DFT results

Q: What does r2SCAN's bands with HSE06's correction to the gap (with spin-orbit coupling) give for CsCuPTeSe$_{2}$ (P2$_{1}$/c, No. 14) (temperature: 300, doping: 20)?
A: The calculated signed energy gap E$_{g}$ including SOC (negative for overlapping bands) is 1.95 eV.

Task: estimate the r2SCAN's bands with HSE06's correction to the gap (with spin-orbit coupling) result for RaSr$_{2}$PbTe$_{4}$ (Cmmm, No. 65) (temperature: 600, doping: 21).
Answer: calculated signed energy gap E$_{g}$ including SOC (negative for overlapping bands) 2.24 eV

Task: estimate the r2SCAN's bands with HSE06's correction to the gap (with spin-orbit coupling) result for delafossite CuAlO2 (R-3m) (temperature: 600, doping: 21).
Answer: calculated signed energy gap E$_{g}$ including SOC (negative for overlapping bands) 3.48 eV

Task: estimate the DFT (r2SCAN) result for SbS (P-3m1, No. 164) (temperature: 300, doping: 20).
Answer: calculated signed energy gap E$_{g}$ including SOC (negative for overlapping bands) 0.00 eV

Task: estimate the r2SCAN's bands with HSE06's correction to the gap (with spin-orbit coupling) result for Cu$_{2}$CdSiS$_{4}$ (I-42m, No. 121) (temperature: 600, doping: 21).
Answer: calculated signed energy gap E$_{g}$ including SOC (negative for overlapping bands) 2.27 eV